Calculations on ZrBe2 (space group P6/mmm) (r2SCAN structure) with HSE06 + Boltzmann transport with a constant mean free path (remark: the same calculation in r2SCAN missed its lab check; the lattice has imaginary phonons at 295 K in one or more functionals) yield an ordinary weak-field Hall coefficient at 295 K (negative if electron-like) (field along a) of 0.536 ×10⁻¹⁰ m³/C, an ordinary weak-field Hall coefficient at 295 K (negative if electron-like) (field along c) of 3.42 ×10⁻¹⁰ m³/C and an ordinary weak-field Hall coefficient at 295 K (negative if electron-like) (averaged over directions) of 1.50 ×10⁻¹⁰ m³/C.